Computed values

crystal & space group & functional & result \\
\hline
Al₆Ir₅Rh & #65 & r2SCAN & CIELAB lightness 72; redness (a*) 1; b* value 5; chroma (C*_ab) 5 \\
U₂PaRb₂Se₆ & #12 & r2SCAN+rVV10 & Bader volume averaged over Rb sites 29.5 Å^3; Bader volume averaged over Pa sites 21.8 Å^3; Bader volume averaged over U sites 22.5 Å^3; Bader volume averaged over Se sites 38.8 Å^3 \\
Pd₆Ce₆P₁₇ & #217 & r2SCAN & imaginary part of the interband dielectric function at 3 eV 16; imaginary part of the interband dielectric function at 5 eV 9.4 \\
ZnSc₃N & #74 & r2SCAN & imaginary part of the interband dielectric function at 3 eV 13; imaginary part of the interband dielectric function at 5 eV 7.5 \\
MnHf₂B₂ & #127 & r2SCAN & N(E_F) 0.28 per eV per atom \\
TiCr₂MnSe₆ & #146 & r2SCAN & Mn atomic magnetic moment μ(Mn) 4.17 μB; Ti atomic magnetic moment μ(Ti) 0.41 μB \\
Mg2MnBr6 & P-31m & r2SCAN+U+rVV10 shifted to the HSE06 gap & static refractive index n(0) 1.87; high-frequency relative permittivity 3.48; real refractive index (589 nm) 1.90; long-wavelength refractive-index anisotropy 0.032; birefringence at a wavelength of 589 nm 0.034; Abbe number V_d 36 \\
RbGe & #142 & r2SCAN & energy offset between the first and second valence bands 0.12 eV \\